DFT-HSE06 gives Ca_Al in α-Al2O3 (charge +1, spin 1, about C1 symmetry, nucleus: Al with 6 O at 1.85 to 1.97 Å, 1.87 Å from the atom with the most spin) a ²⁷Al CQ of 1.14 MHz, an EFG asymmetry (Vxx − Vyy)/Vzz of 0.62, a ∫(ρ↑ − ρ↓) dV over the atom's Voronoi cell of -0.004 electrons, an atomic s spin population ρs (PAW sphere) of -0.001 electrons, a Np↑ − Np↓ in the atom's PAW sphere of -0.003 electrons and a d-projected spin magnetization within the atom's PAW sphere of -0.001 electrons.